Simulation summary

YInSc₂Te₂ in P4mm, tetragonal, +0.8% equibiaxial strain in (001) by HISS+SOC => calculated band gap E_g 0.00 eV
TiGe₃O₈ in C222, orthorhombic by HLE17 => calculated band gap E_g 2.95 eV
V₂NbMoSi₄ in Pmm2, orthorhombic by HISS => calculated band gap E_g 0.00 eV
SbN₉ in R3̄, rhombohedral, P = 4 GPa by evGW@r2SCAN => calculated band gap E_g 4.53 eV
ordered Cs₀.₅Na₀.₅AgSe in P3̄m1, trigonal by TPSSh => calculated band gap E_g 0.88 eV
YTiAg₄ in Cmmm, orthorhombic by HSE12s => calculated band gap E_g 0.00 eV
La2NiInC in P4/mmm by hybrid DFT (HSE06) => calculated band gap E_g 0.00 eV
GaAuBi2 in R3m by vdW-DF3-opt2 => calculated band gap E_g 0.00 eV
Pt6SiGe3 in C2/m by vdW-DF2 => calculated band gap E_g 0.00 eV
MnPd2Pb in Fm-3m, -1.2% biaxial strain in the (001) plane by hybrid DFT (HSE06) => calculated band gap E_g 0.00 eV
Sr₃TaN₃ in Cmcm, orthorhombic, in the unit cell of Ca₃TaN₃ by DFT (r2SCAN) => calculated band gap E_g 1.05 eV
Ti₂RuMoN₄ in P6̄m2, hexagonal, in the unit cell of Ti₂NbMoN₄ by hybrid DFT (HSE06) => calculated band gap E_g 0.00 eV